First-principles data

r²SCAN gives ReCr₂B (Cmcm) a bulk modulus B of 336 GPa. r²SCAN predicts that EuIn2 (P63/mmc) has a bulk modulus B of 44 GPa. r²SCAN predicts that CsCaNi4As4 (P4/mmm) has a bulk modulus B of 53 GPa. GGA-PBE gives Co₂DyB₂ (I4/mmm) a bulk modulus B of 146 GPa. r²SCAN predicts that GeWO₄ (I4₁/a) has a bulk modulus B of 272 GPa. r²SCAN gives Ti₃La₄O₁₂ (R3̄) a bulk modulus B of 165 GPa. GGA-PBE predicts that MgBaGe (P4/nmm) has a bulk modulus B of 32 GPa. r²SCAN gives Lu3AgN (Pm-3m) a bulk modulus B of 102 GPa. r²SCAN+rVV10 gives AlHg₂AgS₄ (I4̄) a bulk modulus B of 67 GPa. r²SCAN predicts that In₈NiZr₂ (P4/mmm) (no spin) has a bulk modulus B of 85 GPa. GGA-PBE predicts that NbMoC2 (P63/mmc) has a bulk modulus B of 319 GPa. r²SCAN predicts that CrRu3Si3Te (R3) (no spin) has a bulk modulus B of 169 GPa.